Computed values

Compound & Case & Functional & Remark & Shortest distance from the molecule's Hf to the surface's F [Å] & Shortest distance from the molecule's Hf to the surface's O [Å] & Shortest distance from the molecule's Cl to the surface's Al [Å] & Elongation of the molecule's most stretched Hf-Cl bond on adsorption [%] & Net Bader charge of the adsorbed molecule [e] \\
\hline
F-terminated amorphous Al2O3 (7.2 F nm⁻²) & HfCl4 adsorbed, 1.11 nm² supercell & r²SCAN+rVV10 & includes a rearrangement of the surface; one patch of a glass that a learned potential made; the slab has a lower form & 2.21 & 2.29 & 2.80 & 7 & -0.04 \\